Calculated properties

Ag₃Bi (Pm3̄m, #221) / SevenNet-l3i5 (machine-learned potential) / formation energy 0.1 eV/atom
SrAgSCl (P4/nmm) / SevenNet-0 (machine-learned potential) / formation energy -1.4 eV/atom